r²SCAN molecular dynamics predicts that one impact of a neutral 15 eV Ar atom on initially bare Si(100), with buckled dimers (p(2×2)), after adding 13.5 F per nm² (incident along the normal, aimed at a point 0.1 Å from the middle of the widest gap between the top atoms, on a line that passes 1.44 Å from F 0.5 Å below the top and 0.89 Å from Si 3.5 Å below the top, slab at 0 K, depths below the host's highest atom, negative above it) (remark: one trajectory, not a mean) has a distance from the projectile to its nearest atom (at 51.2 fs) of 2.58 Å, a distance from the projectile to its nearest atom (at 62.1 fs) of 2.20 Å, a distance from the projectile to its nearest atom (at 67.8 fs) of 2.07 Å, a distance from the projectile to its nearest atom (at 94.8 fs) of 2.53 Å, a distance from the projectile to its nearest atom (at 184.8 fs) of 2.39 Å and a distance from the projectile to its nearest atom (at 247.8 fs) of 3.04 Å.